Simulation summary

crystal	space group	system	functional	remark	result
amorphous In-Zn oxide (In:Zn = 1:5)	-	Zn atom (bonded to 4 O; 2.50 Å from the defect) at an O vacancy (charge +2; the missing O was bonded to 1 In and 3 Zn; nearest metals Zn at 2.2 Å, In at 2.3 Å, Zn at 2.3 Å, Zn at 2.5 Å and Zn at 3.3 Å)	r2SCAN	such values missed their lab check; a learned potential made the glass; the sign means little, as η is near 1	electric quadrupole interaction constant C_Q(⁶⁷Zn) 16.0 MHz; asymmetry ηQ of the quadrupole coupling tensor 0.97
a-In-Ga-O (cation ratio In:Ga = 1:2)	-	O atom (bonded to 1 In and 2 Ga; to 2 In and 1 Ga without the defect; 1.58 Å from the defect) at an O vacancy (charge +2; the missing O was bonded to 2 Ga; nearest metals Ga at 1.9 Å, Ga at 2.7 Å, Ga at 2.8 Å, In at 2.8 Å and Ga at 3.1 Å)	HSE06 on r2SCAN geometries	such values missed their lab check; a learned potential made the glass	¹⁷O QCC (C_Q) 5.07 MHz
Ge–H bond of Ge(GeH3)3–H, a germanium cluster model, cleaved by HF2⁻ with NH4⁺ in water	-	3 further explicit waters, etchant at 1 mol/L, its parts already together, direct path with no adduct	ωB97M-V/SMD//B3LYP-D4	this method missed its lab check; ωB97M-V's barriers for Ge and SiGe are far above those from measured etch rates	gas-phase electronic component of the free-energy barrier at 25 °C 114.5 kJ mol⁻¹; continuum solvation contribution to ΔG‡ at 25 °C -31.5 kJ mol⁻¹; ZPE correction to the activation free energy at 25 °C -1.9 kJ mol⁻¹; thermal enthalpy contribution to the Gibbs free energy of activation at 25 °C 3.9 kJ mol⁻¹; −TΔ‡S (25 °C) 47.7 kJ mol⁻¹
gas-phase reaction of VOCl3 with HN(CH3)2 giving VO(N(CH3)2)Cl2 and HCl	-	-	CCSD(T)//ωB97X-D3(BJ)	the same calculation in ωB97M-V missed its lab check on transition metals' reaction enthalpies	ΔrH(298 K) -35.7 kJ mol⁻¹
AlCTi2	P63/mmc, hexagonal	vacancy-assisted platinum migration, on Al's site, paired with a vacancy of Al	RPBE on r2SCAN geometries	not checked against measurements	solute–vacancy binding energy (positive = attractive) 0.22 eV
bond-breaking step CH3CH2OH* → CH2CH2OH* + hydrogen adatom on ruthenium (0001) with a preadsorbed C2H5 density of 4.9 nm⁻²	-	1.02 nm² cell	harmonic transition-state theory on r2SCAN+rVV10//rev-vdW-DF2	the same calculation in rev-vdW-DF2 missed its lab check on clean surfaces' barriers; the layer has a lower arrangement that the search missed; the search may have missed a lower arrangement of the layer	decadic logarithm of the forward rate coefficient in s⁻¹ at 200 °C 3.9; decadic logarithm of the forward rate coefficient in s⁻¹ at 300 °C 5.3; decadic logarithm of the forward rate coefficient in s⁻¹ at 400 °C 6.3; base-10 logarithm of the per-site reverse rate constant in s⁻¹ at 300 °C and unit coverages 6.3; log10 of the reactive sticking probability at 300 °C, assuming no blocking by the layer -5.2
one H atom on freestanding h-BN monolayer with a Stone–Thrower–Wales defect	-	the relaxed defect's two sides differ, and one is called the upper	r2SCAN+rVV10	r2SCAN+rVV10 missed the one such barrier measured; the atom heals the defect; the atom probably desorbs more easily than it passes	ΔE‡ for passage from above, landing-site reference 1.41 eV; penetration barrier from the landing site, approaching from below 1.65 eV
tungsten	Im-3m, cubic	ordered Sc-for-W substitution (1 per 16 W sites), neutral W15Sc cell of symmetry Pm-3m, in tension along [100], other stresses relaxed	RPBE	-	σ_true (tension, ε = 1%) 3.46 GPa; σ_true (tension, ε = 2.5%) 8.25 GPa; σ_true (tension, ε = 5%) 15.2 GPa; σ_true (tension, ε = 7.5%) 20.2 GPa; σ_true (tension, ε = 10%) 23.6 GPa; σ_true (tension, ε = 12.5%) 26.0 GPa
monoclinic zirconium dioxide	-	Sr_Zr, charge -1, spin 1/2, about C1 symmetry, nucleus: Zr with 7 O at 2.03 to 2.44 Å, 2.04 Å from the atom with the most spin	PBEsol on HSE06 geometries	this charge is never the stable one	quadrupole interaction constant eQV_zz/h for zirconium-91 28.4 MHz; Voronoi spin population of the atom -0.012 electrons
α-cristobalite SiO2(101) with 4.9 single silanols per nm²	-	reaction O-B(OMe)2* + H2O → O-B(OH)(OMe)* + MeOH (co-reactant's ligand exchange; following O-H* + B(OMe)3 → O-B(OMe)2* + MeOH; the grafted B is bonded to one O of the surface), 1.63 nm² cell	transition-state theory on r2SCAN+rVV10	this method missed its lab check on barriers; a higher saddle may lie on the way; the products lie above the transition state	log10 of the rate constant (s⁻¹) for reaction from the adsorbed state at 300 °C 5.8; log10 of the rate constant (s⁻¹) for reaction from the adsorbed state at 400 °C 6.6
Zn4SeS3	P-43m	interstitial Mg, an ordered alloy	r2SCAN with HSE06 band edges	a lower state may be missing; the guest may have taken a host atom's site; the host's gap may be too narrow	transition level ε(0/2+) measured from the VBM 2.40 eV; transition level ε(0/2+) measured down from the CBM 0.63 eV
a free-standing (100) film of 6 cation layers cut from polar orthorhombic (Pca21) HfO2	-	polar axis c, with 3 H2O taken up on each face per 25 Å² cell	r2SCAN+rVV10	this method missed its lab check; the bare film is only metastable	adsorption energy per H2O relative to the bare film (negative if favorable) -1.344 eV
argutite (germania)	-	sulfur hopping between interstitial positions, path: the lowest for long-range travel along one line, charge 0	r2SCAN	not checked against measurements	E_mig 0.80 eV
layered hexagonal (held flat) AlN with Zn on 16.7% of the cation sites and Ti on 16.7% of the cation sites	-	clamped to the wurtzite phase's (0001) plane at -3% biaxial strain, one quasi-random Al32Zn8Ti8N48 cell	HSE06 on r2SCAN+rVV10 geometries	not checked against measurements	anion-aligned VBM shift from the wurtzite film 0.44 eV; lowest unoccupied level with respect to that of the wurtzite film, using the anions for alignment 0.09 eV
AlN(10-10) with every surface Al capped by one NH2 and every surface N by one H	-	reaction N-H* + N-Al(NH2)2* → (N)2Al(NH2)* + NH3 (condensation; following N-H* + AlMe3 → N-AlMe2* + CH4 and then N-AlMe2* + NH3 → N-AlMe(NH2)* + CH4 and then N-AlMe(NH2)* + NH3 → N-Al(NH2)2* + CH4; the grafted Al is bonded to one N and one NH2 of the surface), 0.93 nm² cell	r2SCAN+rVV10	charges from the smooth valence density	net Bader charge of the reacting H at the TS 0.48 e; net Bader charge of the reacting Al at the TS 2.42 e
zinc sulphide	F-43m, cubic	Cl substituting for S at an undissociated screw dislocation, Burgers vector 1/2⟨110⟩, line along ⟨110⟩, core structure: shuffle set, in the middle of a six-membered ring, one defect per 15.2 Å of line	HSE06 on r2SCAN geometries	the same calculation in r2SCAN missed its lab check in Si; the core shifts or is rebuilt, so it depends on the defects' spacing	binding energy to the dislocation (positive = attractive) at a Fermi level 0.13 eV above the VBM 0.44 eV; binding energy to the dislocation (positive = attractive) at a Fermi level 3.19 eV above the VBM 1.14 eV